| crystal | space group | theory | mean free path of electrons at 300 K in r2SCAN, with any correction for spin-orbit coupling [nm] | phonon-limited resistivity at 300 K [μΩ cm] |
|---|---|---|---|---|
| cubic zirconium ruthenium carbide (ZrRu3C) | No. 221 | phonons alone in r2SCAN, at 300 K | 19.7 | 11.53 |